monoclinic nitrogen oxychloride (NOCl) (#14), external pressure of 2 GPa by rVV10 -> lattice parameter along the a axis 5.994 Å, cell length b 5.519 Å, c-axis lattice parameter 7.645 Å, density 2.152 g/cm3, avg. NN distance r$_{NN}$ 1.535 Å, minimum first-shell coordination distance d$_{min}$ of N 1.122 Å
IrRhZnAl (F-43m), -2.4% biaxial strain in the (110) plane, other dimensions held by DFT (r2SCAN) (remark: without LO-TO splitting) -> highest optical phonon frequency at Γ 358 cm-1
cubic ScAgZn$_2$ (#216) by PBEsol+SOC -> atomic volume 16.2 Å3/atom
ScNbO4 (P21/c) by DFT (PBEsol) -> atomic volume 11.8 Å3/atom